First-principles data

| Formula | Symmetry | Method | Volume [Å³ per atom] |
|---|---|---|---|
| Mg$_{2}$InB$_{3}$ | R$\bar{3}$m, rhombohedral | r2SCAN | 13.0 |
| GeAsTe | P3m1, trigonal | r2SCAN | 27.0 |